{"formula": "low-density amorphous InGaZnO4 (5.53 g/cm³)", "case": "Ga atom (bonded to 4 O; 3.63 Å from the defect) at interstitial H (charge -1; as H on metal; nearest metals Ga at 1.5 Å, Ga at 2.5 Å, Zn at 2.8 Å, Ga at 3.3 Å and Ga at 3.4 Å)", "xc": "r²SCAN", "remark": "not checked against measurements; a learned potential made the glass; usually not the lowest form at this charge; includes a lasting rearrangement of the glass; without the cell's charged background, about 0.2 eV higher per unit of positive charge; with the core hole its sign may differ", "initial-state Ga 1s binding-energy shift (relative to its element's mean in the defect-free film) [eV]": 0.18, "initial-state Ga 1s binding-energy shift (relative to the same atom without the defect) [eV]": -0.03}